First-principles data

When NiCuLuBaO₅ (P4mm) is calculated with PBEsol+DMFT, the computed bandgap energy is 0.00 eV.
When NiCr₈ (I4/mmm) is calculated with DFT (r2SCAN), the electronic DOS in a window of about ±0.2 eV centered on the Fermi energy is 1.095 states/eV per atom.